DFT results

r²SCAN predicts that antimony substituting for ruthenium (Sb_Ru) in orthorhombic ruthenium diboride (Sb doping level: 25%) has a density of states within about 0.4 eV of the Fermi level of 0.311 states/eV per atom.
HLE17 gives the Ga₄NP₂As(11-20) surface (P3m1, No. 156) (thickness t = 7.4 Å) an ionization energy of 6.42 eV.
GGA-PBEsol predicts that the RuCo₄Si₅(101) surface (P4/mmm, No. 123) (thickness t = 11.1 Å) has a density of states within about 0.2 eV of the Fermi level of 0.563 states/eV per atom, a spin polarisation near the Fermi level of 0.31 % and a largest spin moment on one atom of 0.652 μB.
LDA predicts that a (100) film of IrPTe (about 10 Å thick (on the ordered crystal's own axes), with Se for the outermost Te) has a density of states within about 0.2 eV of the Fermi level of 0.460 states/eV per atom.
GGA-PBEsol predicts that a neutral Se vacancy in a sheet of BiSeBr (36-atom cell) (remark: doubtful) has an electron affinity of 4.54 eV.
GGA-PBEsol predicts that Nb₂Ni₇ (C2/m, No. 12) has a density of states within about 0.2 eV of the Fermi level of 0.772 states/eV per atom.
TASK gives germanium substituting for gallium (Ge_Ga) in SrGa₂B₂O₇ (R32, No. 155) (Ge doping level: 25%) a largest spin moment on one atom of 0.373 μB.
r²SCAN+rVV10 gives AgInSn (P2/m, No. 10) a density of states within about 0.4 eV of the Fermi level of 0.343 states/eV per atom.
TASK gives the tricalcium dinitride(10-11) surface (P-3m1, No. 164) (thickness t = 8.9 Å) an ionization energy of 1.87 eV.
r²SCAN gives the (100) surface of Ti2Pt2In (P4/mbm) (7.4 Å film) a density of states within about 0.2 eV of the Fermi level of 0.889 states/eV per atom.
HSE predicts that neutral antisite tellurium on the germanium sublattice (Te_Ge) in PdGeTe (P2₁3, No. 198) (24 atoms/cell) has a density of states within about 0.4 eV of the Fermi level of 0.269 states/eV per atom.
PET-MAD-S 1.6 (machine-learned potential) gives SrCaMgAsSb (Cmc21) a volume of 29.4 Å³/atom.